Computed values

In5Sn2Bi4 (P2/m) by r2SCAN+rVV10 -> ρλ along the worst axis 36.7 ×10⁻¹⁶ Ω m²